DFT results

| Compound | Symmetry | System | Functional | Remark | Result |
|---|---|---|---|---|---|
| scandium(III) telluride | P-31c, no. 163 | electrons in the conduction band | HSE06 with spin–orbit coupling | - | Seebeck coefficient at 900 K and a carrier concentration of 1e+18 cm⁻³ 191 μV K⁻¹; Seebeck coefficient at 900 K and a carrier concentration of 1e+19 cm⁻³ -132 μV K⁻¹; Seebeck coefficient at 900 K and a carrier concentration of 1e+20 cm⁻³ -330 μV K⁻¹; Seebeck coefficient at 900 K and a carrier concentration of 1e+21 cm⁻³ -140 μV K⁻¹ |
| F2 N1 P1 | Cmc21, no. 36 | electrons in the conduction band | r²SCAN with spin–orbit coupling | - | Seebeck coefficient at 900 K and a carrier concentration of 1e+18 cm⁻³ -646 μV K⁻¹; Seebeck coefficient at 900 K and a carrier concentration of 1e+19 cm⁻³ -450 μV K⁻¹; Seebeck coefficient at 900 K and a carrier concentration of 1e+20 cm⁻³ -272 μV K⁻¹; Seebeck coefficient at 900 K and a carrier concentration of 1e+21 cm⁻³ -156 μV K⁻¹ |
| Ba1 Ca1 Ge1 | Pnma, no. 62 | electrons in the conduction band | r²SCAN with spin–orbit coupling | The undoped crystal's own electrons and holes change the coefficient by 10 μV/K or more up to 10¹⁸ per cm³ at 600 K and up to 10¹⁹ at 900 K, and the second set's often at heavier doping and lower temperature too. Those values hang on the gap, and on giving electrons and holes the same relaxation time. r2SCAN usually makes a gap too narrow. HSE06 gives these bands a gap of 0.68 eV | Seebeck coefficient at 900 K and a carrier concentration of 1e+18 cm⁻³ -204 μV K⁻¹; Seebeck coefficient at 900 K and a carrier concentration of 1e+19 cm⁻³ -272 μV K⁻¹; Seebeck coefficient at 900 K and a carrier concentration of 1e+20 cm⁻³ -186 μV K⁻¹; Seebeck coefficient at 900 K and a carrier concentration of 1e+21 cm⁻³ -88 μV K⁻¹ |
| Mg2Sn2As3P | C2 | holes | HSE06 with spin–orbit coupling | - | Seebeck coefficient at 900 K and a carrier concentration of 1e+18 cm⁻³ 667 μV K⁻¹; Seebeck coefficient at 900 K and a carrier concentration of 1e+19 cm⁻³ 470 μV K⁻¹; Seebeck coefficient at 900 K and a carrier concentration of 1e+20 cm⁻³ 282 μV K⁻¹; Seebeck coefficient at 900 K and a carrier concentration of 1e+21 cm⁻³ 128 μV K⁻¹ |
| Ba2 O9 P2 Te1 | P-1, no. 2 | electrons in the conduction band | r²SCAN with spin–orbit coupling | - | Seebeck coefficient at 900 K and a carrier concentration of 1e+18 cm⁻³ -689 μV K⁻¹; Seebeck coefficient at 900 K and a carrier concentration of 1e+19 cm⁻³ -491 μV K⁻¹; Seebeck coefficient at 900 K and a carrier concentration of 1e+20 cm⁻³ -292 μV K⁻¹; Seebeck coefficient at 900 K and a carrier concentration of 1e+21 cm⁻³ -86 μV K⁻¹ |
| lithium hexafluoroaurate | R-3, no. 148 | electrons in the conduction band | r²SCAN with spin–orbit coupling | The electrons are so heavy that they may hop rather than move in bands, which the calculation assumes | Seebeck coefficient at 900 K and a carrier concentration of 1e+18 cm⁻³ -903 μV K⁻¹; Seebeck coefficient at 900 K and a carrier concentration of 1e+19 cm⁻³ -704 μV K⁻¹; Seebeck coefficient at 900 K and a carrier concentration of 1e+20 cm⁻³ -506 μV K⁻¹; Seebeck coefficient at 900 K and a carrier concentration of 1e+21 cm⁻³ -306 μV K⁻¹ |
| ordered Mg0.5Zn0.5Se | Pmc21, no. 26 | holes | HSE06 with spin–orbit coupling | - | Seebeck coefficient at 900 K and a carrier concentration of 1e+18 cm⁻³ 697 μV K⁻¹; Seebeck coefficient at 900 K and a carrier concentration of 1e+19 cm⁻³ 499 μV K⁻¹; Seebeck coefficient at 900 K and a carrier concentration of 1e+20 cm⁻³ 303 μV K⁻¹; Seebeck coefficient at 900 K and a carrier concentration of 1e+21 cm⁻³ 132 μV K⁻¹ |
| sodium hydrazinidoborane | P21/c, no. 14 | holes | r²SCAN with spin–orbit coupling | The holes are so heavy that they may hop rather than move in bands, which the calculation assumes | Seebeck coefficient at 900 K and a carrier concentration of 1e+18 cm⁻³ 819 μV K⁻¹; Seebeck coefficient at 900 K and a carrier concentration of 1e+19 cm⁻³ 620 μV K⁻¹; Seebeck coefficient at 900 K and a carrier concentration of 1e+20 cm⁻³ 421 μV K⁻¹; Seebeck coefficient at 900 K and a carrier concentration of 1e+21 cm⁻³ 218 μV K⁻¹ |
| pyrite-type SiN2 | - | electrons in the conduction band | r²SCAN with spin–orbit coupling | - | Seebeck coefficient at 900 K and a carrier concentration of 1e+18 cm⁻³ -788 μV K⁻¹; Seebeck coefficient at 900 K and a carrier concentration of 1e+19 cm⁻³ -590 μV K⁻¹; Seebeck coefficient at 900 K and a carrier concentration of 1e+20 cm⁻³ -393 μV K⁻¹; Seebeck coefficient at 900 K and a carrier concentration of 1e+21 cm⁻³ -205 μV K⁻¹ |
| HgAl2S4 | I-4 | electrons | HSE06 with spin–orbit coupling | - | Seebeck coefficient at 900 K and a carrier concentration of 1e+18 cm⁻³ -478 μV K⁻¹; Seebeck coefficient at 900 K and a carrier concentration of 1e+19 cm⁻³ -284 μV K⁻¹; Seebeck coefficient at 900 K and a carrier concentration of 1e+20 cm⁻³ -121 μV K⁻¹ |
| Ag4 Hg3 Se9 Sn2 | P1, no. 1 | holes | HSE06 with spin–orbit coupling | - | Seebeck coefficient at 900 K and a carrier concentration of 1e+18 cm⁻³ 547 μV K⁻¹; Seebeck coefficient at 900 K and a carrier concentration of 1e+19 cm⁻³ 502 μV K⁻¹; Seebeck coefficient at 900 K and a carrier concentration of 1e+20 cm⁻³ 311 μV K⁻¹; Seebeck coefficient at 900 K and a carrier concentration of 1e+21 cm⁻³ 142 μV K⁻¹ |
| cadmium hydrazinium sulfate | P-1, no. 2 | holes | r²SCAN with spin–orbit coupling | - | Seebeck coefficient at 900 K and a carrier concentration of 1e+18 cm⁻³ 797 μV K⁻¹; Seebeck coefficient at 900 K and a carrier concentration of 1e+19 cm⁻³ 599 μV K⁻¹; Seebeck coefficient at 900 K and a carrier concentration of 1e+20 cm⁻³ 400 μV K⁻¹; Seebeck coefficient at 900 K and a carrier concentration of 1e+21 cm⁻³ 204 μV K⁻¹ |